Simulation summary

Sr3Al2O6 in I4/mmm (+1.2% biaxial strain in the (100) plane) was studied in r²SCAN, where its volume equals 13.1 A^3/atom.
Within AM05, CuCdGaS3 in Cm (P1 order with 57% unlike pairs) (remark: doubtful: it includes the strain energy of another functional's geometry) is found to have a relative energy vs. Cm ordering of 13.02 meV atom⁻¹.
VBr2I in Ama2 (spins up-up-down-down) was studied in r²SCAN+D3(BJ), where its magnetic moment per atom equals 0.00 μB/atom.
Au5AgP in P4/mmm (on the lattice of MgAu5P) was studied in LDA, where its density of states N(E) averaged over approximately EF ± 0.2 eV equals 0.331 states/eV per atom.